DFT results

compound, space group, case, functional, remark, isotropic ¹³C hyperfine coupling a [MHz], axial ¹³C hyperfine coupling b (A∥ = a + 2b) [MHz], net spin on the atom (in its Voronoi cell) [electrons]
4H-SiC, -, "Si-C pair (Si_C–C_i), 4H polytype, charge +1, spin 1/2, on the quasi-cubic site of C, about Cs symmetry, nucleus: C with 1 C at 1.43 Å and 3 Si at 1.81 to 1.85 Å, 1.43 Å from the atom with the most spin", DD-PBE0 on HSE06 geometries, this charge is never the stable one, -12.9, 7.12, 0.063
C, Fd-3m, "Be on C's site next to a vacancy of C, charge +1, spin 1/2, about Cs symmetry, nucleus: C with 4 C at 1.53 to 1.56 Å, 5.97 Å from the atom with the most spin, mean of 2 alike", PBEsol on HSE06 geometries, may not be the lowest state of this charge, 10.4, 2.22, 0.017